Calculated properties

* hydrogen-passivated germanium (110) surface outside the reaction site, reaction F* + H* → HF(g) (recombinative desorption) at two bonded surface atoms (Ge-F and Ge-H), slab model with a 1.36 nm² lateral cell: HSE06-D3(BJ)//r²SCAN+rVV10 with a CCSD(T) cluster correction (remark: r2SCAN+rVV10 missed its lab check on barriers) ΔE‡ 2.31 eV, activation energy of the reverse reaction starting from the adsorbed products 0.89 eV
* H-decorated V_Ga near the As-terminated interface of Al2O3 on In0.5Ga0.5As(001), 5.4 Å beneath the top (001) surface of In0.5Ga0.5As, As-terminated, in contact with Al2O3, interface 1: HISS (remark: one site in one model; the defect moves or rebonds away from this site; not checked against measurements) E_pass (vs. H2 molecules, E_F at In0.5Ga0.5As midgap, exothermic if negative) 0.09 eV
* ordered Hf0.5Zr0.5O2 [Pc], Ag_Hf defect, polar orthorhombic phase, Hf and Zr in alternate (001) planes, charge -2, spin 1/2, about C1 symmetry, nucleus: O with 1 Hf at 2.06 Å, 1 Zr at 2.06 Å and 1 Ag at 2.10 Å, 2.1 Å from the atom with the most spin: PBEsol on HSE06 geometries isotropic part of the ¹⁷O hyperfine tensor -47.7 MHz, ¹⁷O anisotropic hfi parameter (A∥ − a)/2 -20.7 MHz, ¹⁷O NQCC -3.62 MHz, N↑ − N↓ in the atom's Voronoi cell 0.133 electrons
* clean (0001)-oriented α-Al2O3 surface, F atom (bonded to S; F-S 1.60 Å) of intact adsorbed SF4, at a coverage of 0.73/nm²: HSE06 ΔSCF on r²SCAN+rVV10 geometries (remark: not checked against measurements; partly dissociated, with a bond stretched by over 18%; at best metastable, as a reacted form is lower; less sure, as electrons probably drifted into a level that the hole pulls down) F 1s core-level shift relative to F bonded to S in gas-phase SF4 (heavy-atom neighbor at 1.56 Å) -2.40 eV